Q: What does r²SCAN+rVV10 give for MnVO3 in P-1, No. 2?
A: The largest atom-resolved magnetic moment is 3.89 Bohr magnetons, the μ0M is 0.00 T and the FM stabilisation energy against the most favourable competing order is -12 meV per magnetic atom.

Q: What does DFT-r2SCAN give for LiTiF4 in I4_1/a, No. 88?
A: The largest atom-resolved magnetic moment is 0.77 Bohr magnetons, the μ0M is 0.20 T and the FM stabilisation energy against the most favourable competing order is 2 meV per magnetic atom.

Task: estimate the r²SCAN+rVV10 result for Co2FeSe4 in C2/m, No. 12.
Answer: largest atom-resolved magnetic moment 3.03 Bohr magnetons, μ0M 0.00 T, modulus of the electron spin polarization P(EF) 0.0 % and FM stabilisation energy against the most favourable competing order -43 meV per magnetic atom

Q: What does r²SCAN+U give for Sr2LuUO6 in P2_1/c, No. 14 (remark: the magnetic order is undecided)?
A: The largest atom-resolved magnetic moment is 0.90 Bohr magnetons, the μ0M is 0.08 T and the FM stabilisation energy against the most favourable competing order is 0.0 meV per magnetic atom.

Q: What does DFT-r2SCAN give for Zr5As3 in P6_3/mcm, No. 193?
A: The largest atom-resolved magnetic moment is 0.15 Bohr magnetons, the μ0M is 0.08 T, the modulus of the electron spin polarization P(EF) is 19 % and the FM stabilisation energy against the most favourable competing order is 2 meV per magnetic atom.

Task: estimate the r²SCAN+U result for quadruple perovskite LaMn3Cr4O12.
Answer: largest atom-resolved magnetic moment 3.39 Bohr magnetons, μ0M 0.00 T and FM stabilisation energy against the most favourable competing order -2 meV per magnetic atom

Q: What does r²SCAN+U give for MnPa2O6 in P-3m1, No. 164?
A: The largest atom-resolved magnetic moment is 4.43 Bohr magnetons, the μ0M is 0.00 T and the FM stabilisation energy against the most favourable competing order is -2 meV per magnetic atom.

Q: What does r²SCAN+U give for LiCoBO3 in P-1, No. 2?
A: The largest atom-resolved magnetic moment is 2.53 Bohr magnetons, the μ0M is 0.00 T and the FM stabilisation energy against the most favourable competing order is -3 meV per magnetic atom.

Task: estimate the DFT-r2SCAN result for TlPdF3 in Fd-3m, No. 227.
Answer: largest atom-resolved magnetic moment 1.37 Bohr magnetons, μ0M 0.00 T and FM stabilisation energy against the most favourable competing order -65 meV per magnetic atom

Q: What does r²SCAN+U give for Sr2Ni(SeO3)3 in P-1, No. 2?
A: The largest atom-resolved magnetic moment is 1.70 Bohr magnetons, the μ0M is 0.00 T and the FM stabilisation energy against the most favourable competing order is -1 meV per magnetic atom.

Q: What does DFT-r2SCAN give for FeInF6 in R-3, No. 148?
A: The largest atom-resolved magnetic moment is 4.05 Bohr magnetons, the μ0M is 0.00 T and the FM stabilisation energy against the most favourable competing order is -6 meV per magnetic atom.

Q: What does r²SCAN+rVV10 give for BiMnS2I in R3m, No. 160?
A: The largest atom-resolved magnetic moment is 4.40 Bohr magnetons, the μ0M is 0.00 T and the FM stabilisation energy against the most favourable competing order is -4 meV per magnetic atom.